InGaZnO4 (amorphous, low density, 4.75 g/cm³), O atom (bonded to 3 In at 2.07 to 2.16 Å), defect-free, quenched sample 8; HSE06 on r2SCAN geometries (remark: such values missed their lab check; a learned potential made the glass); nuclear quadrupole coupling constant C_Q of ¹⁷O 4.23 MHz
an isolated pair of neutral K and Rh atoms, lowest electronic state found; scalar-relativistic r2SCAN; E_HOMO at R = 0.25 Å -5.62 eV; E_HOMO at R = 0.3 Å -5.56 eV; E_HOMO at R = 0.35 Å -5.76 eV; E_HOMO at R = 0.4 Å -4.80 eV; E_HOMO at R = 0.45 Å -4.26 eV; E_HOMO at R = 0.5 Å -3.53 eV
antipolar Pbca polymorph of Hf0.5Zr0.5O2 co-substituted with yttrium (6.25% of metal sites) and cerium (3.12% of metal sites) and compensated by oxygen vacancies (1.56% of oxygen sites), stress-free, one quasi-random Zr15Hf14Y2CeO63 cell; DFT (PBEsol) (remark: not checked against measurements); relative energy (polar Pca2_1 phase = 0) -6.3 meV per formula unit
reaction RhCp(CO)2* → Rh(cyclo[CCHCHCHCH])(CO)2* + H* on Rh(111) precovered with 5.7 CO per nm², 1.57 nm² cell; optB88-vdW//rev-vdW-DF2 (remark: the same calculation in rev-vdW-DF2 missed its lab check on clean surfaces' barriers; the barrier may be too high, as the path starts above the reactants' lowest state); forward barrier Ea,fwd, referenced to the adsorbed reactant 1.01 eV; reverse activation energy relative to the separately adsorbed products 1.35 eV; transition-state energy relative to the gas-phase reactant -2.46 eV
monoclinic HfO2 [P2_1/c], (H(i) + Sc(Hf)) complex, net spin 1 μB at charge -1 and 0 μB at charge -2; HSE06 hybrid DFT (remark: one charge is never the lowest (negative U); the pair isn't bound at some charges); transition level ε(-1/-2) measured from the VBM 3.07 eV; transition level ε(-1/-2) measured down from the CBM 2.65 eV
aqueous cleavage of the Si-O bond of Si(CH3)2(OSi(CH3)3)-OSi(CH3)3 by OH⁻, 3 further explicit waters, etchant at 1 mol/L, associative path; ωB97M-V/SMD//B3LYP-D4 (remark: this method missed its lab check); Eel(reactant complex) − Eel(separated reactants) -37.1 kJ/mol; TS1 electronic energy relative to the free reactants (Si-O bond forms) 6.4 kJ/mol; electronic energy of the adduct intermediate relative to the separated reactants -6.4 kJ/mol; relative electronic energy of TS2 (Si-O scission, separated reactants as zero) 3.2 kJ/mol; ΔE_elec of the product complex vs. separated reactants -53.8 kJ/mol
wurtzite GaN, (N(i) + Si(Ga)) complex, charge 0, Cs symmetry, local vibrational mode: the 11th highest of 11, in a phonon gap; r2SCAN meta-GGA; KE(N)/KE(mode) for N at 1.79 Å from defect Si (higher ratio of 2 such atoms) 0.03; fraction of the mode's kinetic energy on an N atom 1.79 Å from the defect's Si (smaller fraction of 2 such atoms) 0.03; polar angle θ of the displacement relative to c (defect Si) 48 degrees
pristine ruthenium (0001) substrate, surface Ru atom (bonded to 9 Ru, and to N of the adsorbate; 0.1 Å above the adsorbate-free surface's top heavy atom) beside reacted SiMe3(NHSiMe3) (split into C5H16NSi2 (on Ru) and CH3 (on Ru)), coverage 0.99 per nm²; r2SCAN+rVV10 (remark: other products may be lower); shortest Ru–Ru bond length 2.60 angstrom; longest Ru–Ru bond 2.80 angstrom; Ru(surface)-N(adsorbate) bond distance 2.24 angstrom
GaCl3 on clean C54-TiSi2(001), coverage 0.64 per nm², intact; r2SCAN+rVV10 (remark: the thin slab distorts; the surface is metastable, as it has a lower form; at best metastable, as a reacted form is lower in r2SCAN+rVV10); adsorbate charge state from Bader charge analysis (net charge, electron gain negative) -0.91 e; ΔWF on adsorption 0.73 eV
In-Ga-Zn oxide (amorphous, 2:2:1 metal atomic ratio), O atom (bonded to 3 In at 2.02 to 2.32 Å), defect-free, quenched sample 3; LAK on r2SCAN geometries (remark: such values missed their lab check; a learned potential made the glass); nuclear quadrupole coupling constant C_Q of ¹⁷O 4.14 MHz
gas-phase dissociative electron attachment e⁻ + SiMeCl2 → SiCl2⁻ + CH3; CCSD(T)//ωB97X-D3(BJ) (remark: not checked against measurements); thermochemical threshold at 0 K 0.83 eV
rutile TiO2 with 2 Al for Ti and 1 O vacancy in 16 formula units, lowest arrangement found, (110) film clamped to the lattice of MoO2, space group P1, the ideal rutile cell's axes a ≤ b, single domain at 0 K and fixed strain; DFT (PBEsol) (remark: the same calculation in r2SCAN+rVV10 missed its lab check; the rutile cell can't hold a distortion that may lower it; functionals disagree on whether it's polar; for one orientation of the dopants; the cell is polar, so this may be a frozen ferroelectric's response; undoped rutile TiO2 comes out much too soft); mean zero-frequency dielectric permittivity ε(0) 163; static dielectric constant εs normal to the film plane 66.5; static εr (E ∥ a) 164; static κ along the b axis 152; static dielectric constant along c 174
wurtzite AlN containing 33.3 at.% gadolinium relative to total cations, (0001) film at 0% biaxial strain, one quasi-random Al32Gd16N48 cell, lowest unconstrained path found for polarization reversal in 48 formula units; HSE06 on r2SCAN+rVV10 geometries (remark: 4f levels left out); calculated energy band gap (at the transition state) 3.58 eV
amorphous InGaO_x (In/Ga = 3/1), Ga atom (bonded to 4 O at 1.82 to 1.89 Å), defect-free, quenched sample 3; LAK on r2SCAN geometries (remark: such values missed their lab check; a learned potential made the glass); ⁷¹Ga C_Q 21.0 MHz
RhCl3 + HCl → RhHCl4 (gas phase, oxidative addition); transition-state theory with Eckart tunneling on ωB97M-V//ωB97X-D3(BJ) (remark: this method missed its lab check on rates; a ground state's spin is unsure; needs a change of spin, so may be far slower; may be far slower at low pressure; a path in another spin may be far faster); log10 k (k in cm³ molecule⁻¹ s⁻¹, 100 °C, triplet path, high-pressure limit) -28.1; log10 k (k in cm³ molecule⁻¹ s⁻¹, 200 °C, triplet path, high-pressure limit) -24.7; log10 k (k in cm³ molecule⁻¹ s⁻¹, 300 °C, triplet path, high-pressure limit) -22.5; log10 k (k in cm³ molecule⁻¹ s⁻¹, 400 °C, triplet path, high-pressure limit) -20.9
amorphous SiO2 with 4.1 OH per nm², reaction Ru(tmm)(CO)3 → Ru(tmm)(CO)2* + CO (Ru(tmm)(CO)3 = tricarbonyl(trimethylenemethane)ruthenium) at a full inhibitor layer of butylphosphonic acid (bound by BuPO3H2 + OH* → PC4H10O3* + H2O; 3.4 per nm²), 1.45 nm² cell, gas at 10 Pa; transition-state theory on r2SCAN+rVV10 (remark: not checked against measurements; from a constrained structure, not a true saddle; one patch of a glass that a learned potential made; the slab has a lower form; with estimated vibrations); log10 of the prefactor of the reaction from the adsorbed state in s⁻¹ at 250 °C 11.9; log10 of the forward rate constant from the adsorbed state (s⁻¹) at 250 °C -23.0
beta-Si3N4 [P63/m], Hf on Si's site next to Mg on Si's site, charge 0, C1 symmetry, local vibrational mode: the highest of 4, mostly of atoms other than the defect's Mg; PBEsol at r2SCAN's lattice; wave number within the harmonic approximation 1186 1/cm
bixbyite In2O3 [Ia-3], N(i), charge +1, spin 1, about C1 symmetry, nucleus: In with 6 O at 2.09 to 2.36 Å and 1 N at 2.33 Å, 2.33 Å from the atom with the most spin; DD-PBE0 on HSE06 geometries; ¹¹⁵In nuclear quadrupole coupling constant 137 MHz; N↑ − N↓ in the atom's Voronoi cell 0.010 electrons
Si in place of Hf at the head-to-tail 90° domain wall on (011) in polar orthorhombic (Pca21) Hf0.5Zr0.5O2, a twin that exchanges b and c, by the operation (a,c,b), cations ordered in planes that alternate along a, charge 0, defect at (0, 0, 0) of the non-polar parent's cell, one defect per 75 Å² of wall, wall moving with oxygen staying in its cation tetrahedron; r2SCAN on r2SCAN+rVV10 geometries (remark: not checked against measurements; the wall slides freely from some places; only estimated from the clean wall's barrier); highest overall energy barrier for domain-wall motion past the defect in the easier direction 0.656 eV; overall energy barrier for the domain wall to pass the defect, harder direction 0.657 eV
V_N center near the BN (hexagonal)/MoS2 (monolayer) interface, 1.8 Å into the h-BN from interface 1, total charge +1, reaction: the N vacancy + H2 → 2 H on its cations; HISS + transition-state theory with a kT/h prefactor (remark: one path at one site in one model; an end point may not be fully relaxed; may include a change elsewhere in the stack; not checked against measurements); log10(kf/s⁻¹) with zero-point energy correction at 125 °C 10.3; log10(kf/s⁻¹) with zero-point energy correction at 400 °C 11.6; common logarithm of the zero-point-corrected back-reaction rate in s⁻¹ at 125 °C -15.0; common logarithm of the zero-point-corrected back-reaction rate in s⁻¹ at 400 °C -3.3
hexagonal LuPdAl [P-62m]; r2SCAN meta-GGA; cell parameter a 7.094 angstrom; c-axis length 3.904 angstrom
tetragonal LaRuGe [P4/nmm], r2SCAN structure; LAK; ρλ along the a axis at constant λ 17.9 ×10⁻¹⁶ Ω m²; ρλ along the c axis at constant λ 13.6 ×10⁻¹⁶ Ω m²; ρλ (constant λ, from direction-averaged σ) 16.2 ×10⁻¹⁶ Ω m²
water-solvated [Ti(NO2)(OH)3(H2O)] complex, distorted octahedral, singlet, ligand bound by 2 O; ligand, in any protonation state: nitrite; B3LYP-D4/C-PCM with no outer waters; minimum Ti–O_ligand bond length 2.232 angstrom; longest bond length from Ti to the ligand's O 2.310 Å; smallest Ti–O bond length to a hydroxido ligand 1.802 angstrom; d_max(Ti–OH) 1.822 angstrom; d(Ti–OH2) 2.200 angstrom
clean (100) surface of TiN, surface Ti atom (bonded to H and 5 N; 0.1 Å below the adsorbate-free surface's top heavy atom; one of 2 alike) beside intact adsorbed Si2H6, coverage 0.86 per nm²; r2SCAN ΔSCF on r2SCAN+rVV10 geometries (remark: its lab check passed, but had no case like this; its calibration, in a metal, may not carry over); BE(Ti 2p3/2) relative to the Fermi edge with single-line experimental calibration 454.81 eV